A surface O atom (bonded to H and Hf, and to Al of the adsorbate; accepting an H bond from O; 2.0 Å below the adsorbate-free surface's top heavy atom) beside the adsorbed product of the step O-H* + AlMe2(OiPr) → O-AlMe(OiPr)* + CH4 on amorphous HfO2 with 6.7 OH per nm² (coverage 0.84 per nm²) was studied in HSE06 ΔSCF on r2SCAN+rVV10 geometries (remark: its lab check passed, but had no case like this; one small patch, and a learned potential made the glass; the product may have lower forms), where its core-level O 1s binding energy (from the vacuum level of the adsorbate-free surface, calibrated to one measured line) equals 536.67 eV and its core-level O 1s binding-energy shift (relative to the substrate's own line) equals 2.32 eV. A surface O atom (bonded to 2 Zr, and to Si of the adsorbate; 0.1 Å above the adsorbate-free surface's top heavy atom) beside reacted SiMe3Cl (split into C3H9Si (on O) and Cl (on Zr)) on pristine monoclinic ZrO2(001) (surface coverage 0.93 nm⁻²) was studied in PBEsol ΔSCF on r2SCAN+rVV10 geometries (remark: its lab check passed, but had no case like this; the surface is metastable, as it has a lower form; other products may be lower), where its core-level O 1s binding energy (from the vacuum level of the adsorbate-free surface, calibrated to one measured line) equals 536.50 eV and its core-level O 1s binding-energy shift (relative to the substrate's own line) equals 0.68 eV. Within HSE06 ΔSCF on r2SCAN+rVV10 geometries, a surface O atom (bonded to H and Si; donating an H bond to S; 1.3 Å below the adsorbate-free surface's top heavy atom) beside reacted EtSH (split into C3H8S (with CH3 from the slab, with no bond to the surface) and H (on O)) on OCH3-functionalized α-cristobalite SiO2(101) (4.9 groups/nm²) (surface coverage 0.61 nm⁻²) (remark: its lab check passed, but had no case like this; other products may be lower) is found to have a core-level O 1s binding energy (from the vacuum level of the adsorbate-free surface, calibrated to one measured line) of 536.50 eV and a core-level O 1s binding-energy shift (relative to the substrate's own line) of -0.30 eV. Within HSE06 ΔSCF on r2SCAN+rVV10 geometries, an O atom (bonded to C and Ti; accepting 2 H bonds from O; one of 4 alike) of intact adsorbed Ti(OMe)4 on hydroxyl-covered (0001) face of alpha-Al2O3 bearing 15.3 bridged OH groups per square nanometre (surface coverage 0.73 nm⁻²) (remark: its lab check passed, but had no case like this) is found to have a core-level O 1s binding energy (from the vacuum level of the adsorbate-free surface, calibrated to one measured line) of 536.06 eV and a core-level O 1s binding-energy shift (relative to the substrate's own line) of 1.90 eV. Within HSE06 ΔSCF on r2SCAN+rVV10 geometries, a surface O atom (bonded to 2 H and Zn; donating 2 H bonds to O; 0.6 Å above the adsorbate-free surface's top heavy atom) beside reacted SiH4 (split into SiH3 (on O) and H (on Zn)) on hydroxylated wurtzite ZnO(0001) (5.6 bridging OH/nm²) (surface coverage 0.92 nm⁻²) (remark: its lab check passed, but had no case like this; the slab has an unscreened polarization field; the slab's own field lowers the top's lines by roughly 0.2 eV against the substrate's; other products may be lower) is found to have a core-level O 1s binding energy (from the vacuum level of the adsorbate-free surface, calibrated to one measured line) of 535.62 eV and a core-level O 1s binding-energy shift (relative to the substrate's own line) of 2.51 eV. An O atom (in C3H8O2Ti; bonded to H and Ti; accepting an H bond from O, donating an H bond to O) of the adsorbed product of the step (O)2Ti(OiPr)2* + H2O → (O)2Ti(OH)(OiPr)* + iPrOH (earlier: Ti(OiPr)4 binds at O-H and loses OiPr as iPrOH, then the grafted group loses OiPr as iPrOH to another O-H) on hydroxylated (001) face of anatase-phase TiO2 bearing 4.7 terminal OH groups per square nanometer (surface coverage 0.78 nm⁻²) was studied in HSE06 ΔSCF on r2SCAN+rVV10 geometries (remark: its lab check passed, but had no case like this; the real surface's full reconstruction is left out; the product may have lower forms), where its core-level O 1s binding energy (from the vacuum level of the adsorbate-free surface, calibrated to one measured line) equals 536.59 eV and its core-level O 1s binding-energy shift (relative to the substrate's own line) equals 0.83 eV. A surface O atom (bonded to 2 Ga, and to Sn of the adsorbate; 1.7 Å below the adsorbate-free surface's top heavy atom; one of 2 alike) beside the adsorbed product of the step O-H* + O-Sn(NMe2)3* → (O)2Sn(NMe2)2* + HNMe2 (earlier: Sn(NMe2)4 binds at O-H and loses NMe2 as HNMe2) on hydroxylated β-Ga2O3(010) surface with 5.8 terminal and 5.8 bridging OH groups per nm² (surface coverage 0.73 nm⁻²) was studied in PBEsol ΔSCF on r2SCAN+rVV10 geometries (remark: its lab check passed, but had no case like this; the product may have lower forms), where its core-level O 1s binding energy (from the vacuum level of the adsorbate-free surface, calibrated to one measured line) equals 535.41 eV and its core-level O 1s binding-energy shift (relative to the substrate's own line) equals -0.36 eV.